Simulation summary

Task: estimate the r2SCAN result for the La–Nb complex (La_Hf–Nb_Hf) in baddeleyite-type hafnium oxide (charge 0, atom: O with 1 Nb at 1.87 Å, 1 Hf at 2.17 Å and 1 La at 2.32 Å, 1.9 Å from the defect).
Answer: ground-state q_Bader(O) -1.19 e and defect-induced change in the Bader charge on oxygen 0.10 e